{"compound": "H-terminated Si(110) (one H per surface Si atom)", "system": "etch step H2O2(g) → H2O (near the surface, with no covalent bond to it) + O (on the site's own Si and its neighbour H), with the surface's Si-H (the named bond) parted (the first reaction of H2O2 near the Si-H end group's bond of (*Si)(*SiH)2SiH), 1.25 nm² surface cell", "method": "r2SCAN+rVV10", "TS bond distance of the O–O bond cleaved in the reaction [Å]": 1.82, "TS imaginary frequency (lower bound) [cm-1]": 518}